Computed values

Ba<sub>2</sub>TaSnO<sub>6</sub> (space group P4/mmm, no. 123), substitutional H on the O site (next to 2 Ta), 8.33% H by PBE => density of electronic states g(E) within roughly 0.4 eV on either side of the Fermi level 0.140 states/eV per atom
Li<sub>4</sub>Pt<sub>4</sub>ZnGa<sub>7</sub> (space group Fd-3m, no. 227), far pair by RPBE (remark: doubtful) => density of electronic states g(E) within roughly 0.4 eV on either side of the Fermi level 0.240 states/eV per atom